First-principles data

formula & symmetry & case & theory & remark & result \\
\hline
Ga$_3$Pd$_2$Ca & P6/mmm & - & r2SCAN+D3(BJ)-ATM & - & density of states within about 0.4 eV of the Fermi level 0.402 states/eV per atom \\
ScYSb$_2$ & - & slab cut parallel to the (001) plane, thickness ≈ 8 Å, indexed as {110} in the underlying cubic cell, P substituted for the outermost Sb & HSE06 & - & calculated smallest direct gap 0.927 eV \\
HgZnSeTe & C2 & - & PBEsol & - & energy of formation -0.3 eV per atom \\
PdAl & P213 & Ag substituting for Pd, 1 in 16 & HSE06 & - & density of states within about 0.4 eV of the Fermi level 0.182 states/eV per atom \\
Ta2CSb2 & R-3m & sheet, 3 layers & r2SCAN+rVV10 & - & density of states within about 0.2 eV of the Fermi level 0.404 states/eV per atom \\
ordered In$_{0.25}$Al$_{0.75}$As & I2$_1$2$_1$2$_1$ & neutral vacant As site (next to 4 Al), 32 atoms per supercell & r2SCAN & doubtful & net spin moment of the cell 0.333 μB; largest spin moment on one atom 0.054 μB \\
La$_2$CaP & R-3m & - & PBEsol & - & volume 35 Å³ per atom \\
CrNb$_2$B$_2$ & P4/mbm & - & PBEsol & - & volume 11 Å³ per atom \\
Al$_3$Zn$_4$AgBa$_2$ & P-4m2 & Pb substitutional on Ag, sublattice concentration 1/4 & SOGGA11 & - & density of states within about 0.4 eV of the Fermi level 0.515 states/eV per atom \\
CuAuZr & - & slab cut parallel to the (100) plane, around 8 Å in thickness & PBEsol & - & density of states within about 0.2 eV of the Fermi level 0.757 states/eV per atom \\
Ta$_2$LuLaO$_8$ & P2 & Sn substitutional on Ta (site 2 of 2), sublattice concentration 1/4 & r2SCAN & - & lattice constant a 5.200 Å; lattice constant b 5.627 Å; lattice constant c 5.368 Å; mean distance from the doped site to its 6 nearest neighbours 2.087 Å; change in volume per atom 0.533 % \\
Ca3SnSe4 & Cmmm & neutral O interstitial, 32-atom cell, from the pure elements & HSE06 & doubtful: it includes the strain energy of another functional's geometry & defect formation energy -0.7 eV \\
Sn$_3$Ge$_5$SeTe$_7$ & P1 & - & HSE06 & - & calculated widest gap near the Fermi level 0.496 eV; calculated gap between filled and empty levels 0.496 eV \\
Zn$_2$Rb$_2$OS$_2$ & C2/m & neutral vacant S site, 28-site supercell, all Δμ = 0 relative to the elemental phases & r2SCAN & - & defect formation energy 3.9 eV \\
ordered MgBr$_{0.5}$I$_{1.5}$ & Pm & neutral vacant I site (site 1 of 3), 24 atoms per supercell & HSE06+D3(BJ) & - & calculated widest gap near the Fermi level 2.195 eV; calculated gap between filled and empty levels 1.252 eV; net spin moment of the cell 1 μB; largest spin moment on one atom 0.043 μB \\
HgCd$_2$Te$_3$(010) slab & Imm2 & 13.8 Å thick & HSE06 & - & calculated band gap 1.5 eV \\
Sc$_4$C$_2$SSe(11-20) slab & P-6m2 & 8.6 Å thick & HSE06 & - & calculated band gap 1.0 eV \\
InZn$_3$Ca$_4$ & I4/mmm & neutral vacant Zn site (site 2 of 2), 32-site supercell, all Δμ = 0 relative to the elemental phases & PBEsol & - & defect formation energy 0.8 eV \\
Al$_2$Ga$_2$AsSb$_3$ & Cm & - & r2SCAN & - & volume 28 Å³ per atom \\
Ba2IrO3 & Immm & - & SevenNet-0 (machine-learned potential) & without LO-TO splitting & top optical phonon 455 cm⁻¹ \\
Hf$_2$PbBaO$_6$ & Fm-3m & - & PBEsol & doubtful & hole mass (harmonic mean over directions) 1.587 m_e \\
AlCsTe$_2$ & C2/c & Se substitutional on Te, sublattice concentration 1/24 & r2SCAN & - & substitution energy -0.7 eV \\
ordered In$_3$Se$_{0.75}$S$_{0.25}$ & R-3m & - & HSE06 & - & calculated band gap 0.0 eV \\
rock-salt InAs & Fm-3m & Hf substituting for In, 1 in 16 & r2SCAN & doubtful & substitution energy -1.7 eV \\